AuPTe in Cm, -2.4% uniaxial strain along [010] / HSE06 (remark: doubtful) / mean Fermi velocity: 7.921 10⁵ m/s
Ca2Sb2O7 in #4 / HSE06 / calculated smallest direct gap: 2.088 eV
BeTe in #164 / LDA / volume: 22.0 Å³/atom
In3Ga4P3Sb4 in #160, P = 8 GPa / SevenNet-0+D3(BJ) (machine-learned potential) / volume: 24.0 Å³/atom